First-principles data

## monoclinic ZrO2 (P21/c), La on Zr's site next to a vacancy of O, charge 0, spin 1/2, on the O site with 3 Zr at a mean 2.09 Å, about C1 symmetry, nucleus: Zr with 7 O at 2.04 to 2.29 Å, 3.46 Å from the atom with the most spin
r2SCAN on HSE06 geometries results
remark: hardly checked against measurements for such a metal; the orbital term is left out, and may be large; the isotropic part lacks core polarization; in a test radical the isotropic part was over 25% off the all-electron value
b(⁹¹Zr) (axial hf coupling, A∥ = a + 2b): -0.68 MHz

## ordered Hf₀.₅Zr₀.₅O₂ (Pc, No. 7), Ta_Hf-Y_Zr associate, polar orthorhombic phase, Hf and Zr in alternate (001) planes, charge +1, spin 1/2, about C1 symmetry, nucleus: Zr with 7 O at 1.98 to 2.32 Å, 3.1 Å from the atom with the most spin
DD-PBE0 on HSE06 geometries results
remark: a lower, rearranged state exists; the isotropic part lacks core polarization
b(⁹¹Zr) (axial hf coupling, A∥ = a + 2b): -0.33 MHz